Calculated properties

| crystal | case | functional | remark | energy of the +1/0 transition level relative to the valence-band edge of Si₀.₂₅Ge₀.₇₅ [eV] |
|---|---|---|---|---|
| interstitial H near the interface of SiO2 on relaxed Si0.25Ge0.75(001) | 1.0 Å into the amorphous SiO2 from interface 2, bonded to 1 Ge + 1 Si at charge +1, bonded to 1 Si at charge -1 | HISS | one site in one model; a metastable level in HSE06; the same calculation in HSE06 missed its lab check | 0.76 |